Computed values

Within r²SCAN+U, V2SiO5 (Fddd) is found to have a formation energy of -2.75 eV per atom.
Within DFT (r2SCAN), a neutral vacancy on the Ga sublattice in AgGaY$_2$ (Fm$\bar{3}$m) (Ga-rich) is found to have a formation energy of 2.55 eV.
As$_{22}$CrMoSe$_{24}$Te$_{12}$ (P1) was studied in r²SCAN+rVV10, where its density equals 5.59 g/cm³, its energy above competing phases equals 22 meV/atom and its cohesive energy equals 3.00 eV/atom.
a chalcopyrite As$_2$CdSi(103) slab (I$\bar{4}$2d) was studied in DFT (r2SCAN), where its surface energy equals 0.76 J/m².
The (100) surface plane of Co9NdSi4 (I4/mcm, No. 140) was studied in DFT (r2SCAN), where its surface energy equals 2.30 J/m².
RbTe$_8$Y$_3$ (P2$_1$/c) was studied in hybrid DFT (HSE06), where its calculated least direct gap equals 0.83 eV.
Within DFT (r2SCAN), Zr2IrAl3 (P63/mmc) is found to have a volume of 17.0 Å³ per atom.
Al$_3$C$_4$ (P6$_3$/mmc) was studied in DFT (r2SCAN), where its volume equals 11.3 Å³ per atom.